Computed values

| Crystal | Space group | Case | Theory | Remark | out-of-plane strain ε_⊥ for the (110) orientation [%] |
|---|---|---|---|---|---|
| Cs₂NaAuCl₆ | No. 139 | +1.2% equibiaxial strain in (110) | DFT (PBE) | - | -0.390 |
| Hf4Co7Ge6 | Im-3m | -1.5% biaxial strain in the (110) plane | DFT (PBE) | doubtful | 1.001 |
| Hg₂BrI | No. 107 | +2% equibiaxial strain in (110) | DFT (PBEsol) | - | -1.008 |
| SrCaTa₂O₆ | No. 121 | +3% equibiaxial strain in (110) | DFT (PBEsol) | - | -1.167 |
| VMnP | No. 129 | +2% equibiaxial strain in (110) | DFT (PBE) | - | -0.885 |
| CuMnSb | No. 119 | +2.25% equibiaxial strain in (110) | DFT (PBEsol) | - | -2.642 |
| Si₂GeSn | No. 115 | -0.5% equibiaxial strain in (110) | r2SCAN meta-GGA | - | 0.388 |
| SnSi₂ | No. 119 | +0.8% equibiaxial strain in (110) | r2SCAN meta-GGA | - | -0.645 |
| Cu6TaNbTe8 | P-42m | -1.6% biaxial strain in the (110) plane | DFT (PBEsol) | - | 1.035 |
| Ti₂NbW₃Al₁₀ | No. 99 | +3% equibiaxial strain in (110) | DFT-LDA | - | -1.153 |
| Pb₂SnHgTe₄ | No. 123 | +1.5% equibiaxial strain in (110) | DFT (PBEsol) | - | -0.389 |
| TiVO₄ | No. 119 | +2% equibiaxial strain in (110) | DFT (PBEsol) | - | -2.095 |
| HfTi₂Si₂ | No. 139 | -1.2% equibiaxial strain in (110) | DFT (PBE) | - | 0.990 |
| HfZr3O8 | P-4m2 | +1.6% biaxial strain in the (110) plane | DFT (PBEsol) | - | -0.663 |
| CuAu-I AlGaAs₂ | - | -3% equibiaxial strain in (110) | DFT (PBE) | - | 2.624 |
| Sr2TiNbO6 | P4/mmm | +2.4% biaxial strain in the (110) plane | DFT (PBEsol) | - | -1.185 |
| In2GaP3 | I-4m2 | -3% biaxial strain in the (110) plane | DFT (PBEsol) | - | 3.088 |
| Ba2ZrSnO6 | P4/mmm | -1.2% biaxial strain in the (110) plane | DFT (PBEsol) | - | 0.725 |
| NaCuSe | No. 129 | +2.4% equibiaxial strain in (110) | DFT (PBE) | - | -2.229 |
| Ti₂CuZnSi₄ | No. 115 | +3.6% equibiaxial strain in (110) | DFT (PBEsol) | - | -1.250 |
| Ba₆SiGeO₁₀ | No. 121 | +1% equibiaxial strain in (110) | r2SCAN meta-GGA | - | -0.930 |
| In₄SbAs₂P | No. 111 | -1% equibiaxial strain in (110) | DFT (PBEsol) | - | 0.768 |
| PbTi₂SnO₆ | No. 99 | +1.5% equibiaxial strain in (110) | r2SCAN meta-GGA | - | -1.125 |
| YBi2O4Cl | P4/mmm | +0.75% biaxial strain in the (110) plane | DFT (PBEsol) | - | -0.265 |
| Hf2SnSiO8 | I-4m2 | -3% biaxial strain in the (110) plane | r2SCAN meta-GGA | - | 3.657 |
| collapsed tetragonal CaFe₂As₂ | No. 139 | -2.4% equibiaxial strain in (110) | DFT (PBEsol) | - | 1.357 |
| MnCoSn4 | I422 | +0.75% biaxial strain in the (110) plane | DFT (PBE) | doubtful | -0.353 |
| LaSbTe | No. 129 | -0.8% equibiaxial strain in (110) | DFT (PBE) | - | 0.294 |
| YScInN₃ | No. 107 | +1.5% equibiaxial strain in (110) | DFT (PBE) | - | -1.053 |
| NbZrO4 | P-4m2 | -0.5% biaxial strain in the (110) plane | DFT (PBE) | - | 0.280 |
| Y₂ScInN₄ | No. 139 | +2% equibiaxial strain in (110) | DFT (PBE) | - | -0.997 |
| Nb5Ge3 | I4/mcm | -4.5% biaxial strain in the (110) plane | DFT (PBE) | - | 3.647 |